Computed values

According to PBEsol on HSE06 geometries, a C dangling bond (backed by three Si) (charge 0; spin moment 1 μB; 0.9 Å into the 4H-SiC from the interface at the C face (000-1) of 4H-SiC; nearest its centre are C at 0.0 Å, Si at 1.8 Å and Si at 1.8 Å) in a stack of SiO2 on the polar planes of SiC (4H polytype) (remark: atoms' shifts narrowly missed their lab check; one small model of the interface) has an initial-state O 1s XPS shift produced by the defect at a single atomic site 3.2 Å from its center of -0.04 eV and a change in Si 2p binding energy on introducing the defect (initial-state model, 2-atom average at 3.4 Å from the defect centre) of 0.00 eV.

According to PBEsol on HSE06 geometries, an O vacancy with added 2 H (charge +4; 0.1 Å into the amorphous InGaZn4O7 from the interface; nearest its centre are O at 1.6 Å, Zn at 1.8 Å and O at 2.0 Å) in a stack of amorphous Al2O3 on amorphous InGaZn4O7 (remark: atoms' shifts narrowly missed their lab check; one small model of the interface; includes a wider rearrangement of the stack; the passivant doesn't stay bonded at the defect) has an initial-state O 1s XPS shift produced by the defect at a single atomic site 2.7 Å from its center of 3.55 eV, an initial-state Ga 2p XPS shift produced by the defect at a single atomic site 2.8 Å from its center of 0.58 eV, an initial-state Zn 2p XPS shift produced by the defect at a single atomic site 2.8 Å from its center of 1.39 eV, an initial-state O 1s XPS shift produced by the defect at a single atomic site 2.8 Å from its center of 1.79 eV, an initial-state O 1s XPS shift produced by the defect at a single atomic site 3.1 Å from its center of 0.73 eV and an initial-state O 1s XPS shift produced by the defect at a single atomic site 3.3 Å from its center of 0.65 eV.

According to PBEsol on HSE06 geometries, interstitial Hf (charge +4; 1.4 Å into the amorphous SiO2 from the interface; nearest its centre are Hf at 0.0 Å, O at 1.9 Å and O at 2.0 Å) in a stack of m-phase HfO2(001) on an amorphous SiO2 layer (remark: atoms' shifts narrowly missed their lab check; one small model of the interface; includes a wider rearrangement of the stack; atoms move off their sites) has an initial-state O 1s XPS shift produced by the defect at a single atomic site 1.9 Å from its center of 1.28 eV, an initial-state contribution to the defect-induced O 1s binding-energy shift ΔE_B of an individual atom 2.0 Å from the defect center (algebraically lower of 2 distinct shifts at that distance) of 0.72 eV, a defect-induced initial-state O 1s binding-energy shift for one atom 2.0 Å from the defect center (higher-valued of 2 site types at that distance) of 0.90 eV, an initial-state O 1s XPS shift produced by the defect at a single atomic site 2.1 Å from its center of 1.19 eV, an initial-state O 1s XPS shift produced by the defect at a single atomic site 2.2 Å from its center of 1.76 eV and an initial-state Si 2p XPS shift produced by the defect at a single atomic site 3.2 Å from its center of 1.13 eV.

At the PBEsol on HSE06 geometries level, an N dangling bond (backed by two Si) (charge -1; 1.8 Å into the amorphous SiO2 from the interface; nearest its centre are N at 0.0 Å, Si at 1.6 Å and Si at 1.6 Å) in a stack of nitrided SiO2 on Si(001) (remark: atoms' shifts narrowly missed their lab check; one small model of the interface) shows an initial-state O 1s XPS shift produced by the defect at a single atomic site 2.9 Å from its center of -0.56 eV, an initial-state Si 2p XPS shift produced by the defect at a single atomic site 3.2 Å from its center of -0.59 eV, an initial-state O 1s XPS shift produced by the defect at a single atomic site 3.2 Å from its center of -0.65 eV, an initial-state Si 2p XPS shift produced by the defect at a single atomic site 3.5 Å from its center of -0.50 eV, a change in O 1s binding energy on introducing the defect (initial-state model, 2-atom average at 3.6 Å from the defect centre) of -0.57 eV and an initial-state Si 2p XPS shift produced by the defect at a single atomic site 3.6 Å from its center of -0.65 eV.